formula & space group & system & method & remark & result \\
\hline
tetragonal Mo$_2$VSi$_2$ & P4/mbm & -2.4% equibiaxial strain in (001) & PET-MAD-S 1.6 (machine-learned potential) & - & V/N 13.5 Å3/atom \\
1T-VTe$_2$ & P$\bar{3}$m1 & - & rev-vdW-DF2 & - & calculated band gap 0.00 eV \\
cubic NiZnAs & F$\bar{4}$3m & - & PET-OMat-S (machine-learned potential) & - & incompressibility 110 GPa \\
Sn2GeC5 & Imm2 & - & GGA-PBEsol & - & formation enthalpy 1.03 eV per atom \\
monoclinic B$_3$AlN$_2$As$_2$ & Pm & - & r²SCAN & doubtful: the gap is so narrow that the bands may be crossed or inverted & calculated E$_g$ (direct) 0.099 eV \\
rhombohedral TaMo$_6$ & R$\bar{3}$m & - & r²SCAN+SOC & doubtful: it includes the strain energy of another functional's geometry & formation enthalpy -0.08 eV per atom \\
Ni5Cu2Au2 & Immm & +1% biaxial strain in the (001) plane & GGA-PBEsol & - & DOS near E$_F$ (about ±0.2 eV) 1.386 states/eV per atom; near-E$_F$ spin polarization -60.73 %; highest spin magnetic moment among all atomic sites 0.366 μ_B; strain energy 2.363 meV/atom; half-trace of the in-plane stress tensor (compression negative) 3.099 GPa \\
rhombohedral In$_3$Ga$_3$PAs$_5$ & R3 & uniaxial [0001] strain of -0.5% & r²SCAN0 & - & calculated band gap 1.43 eV \\
cubic PtNi & P2$_1$3 & - & HSE & - & V/N 14.1 Å3/atom \\
tetragonal HfTiPt$_9$In & I4/mmm & - & LDA (VWN) & - & DOS near E$_F$ (about ±0.4 eV) 0.417 states/eV per atom \\
NpS & Fm-3m & +1.6% biaxial strain in the (001) plane & HSE & - & calculated band gap 0.00 eV \\
CdSnGe2P3As & P1 & - & MS-B86bl & - & R at 589 nm 42.30 %; refractive index at 589 nm 4.002; absorption index k at 589 nm 1.650; refractive index at 193 nm 1.178; absorption index k at 193 nm 2.472 \\
orthorhombic Fe$_4$Si$_3$Ge$_3$ & C222 & - & GGA-PBEsol & - & V/N 12.6 Å3/atom \\
monoclinic La$_4$CoAg$_2$ & C2/m & at 6 GPa & vdW-DF3-opt2 & - & DOS near E$_F$ (about ±0.2 eV) 0.900 states/eV per atom \\
CoPt3Al12 & P4/mmm & -1.5% biaxial strain in the (001) plane & GGA-PBEsol & doubtful & strain energy 6.092 meV/atom \\
monoclinic Ag$_2$PF$_8$ & C2/m & - & OFR2 & - & DOS near E$_F$ (about ±0.4 eV) 0.243 states/eV per atom \\